{"compound": "adsorbate-free Ru (0001) facet", "system": "surface Ru atom (bonded to 9 Ru, and to O of the adsorbate; 0.1 Å above the adsorbate-free surface's top heavy atom; one of 3 alike) beside intact adsorbed Hf(OEt)4, coverage 0.63 per nm²", "method": "PBEsol ΔSCF on r2SCAN+rVV10 geometries", "remark": "its lab check passed, but had no case like this", "binding energy of the Ru 3d5/2 photoemission line (zero at the Fermi level, calibrated using one measured line) [eV]": 279.89, "ΔEB(Ru 3d5/2) relative to the substrate line [eV]": -0.10}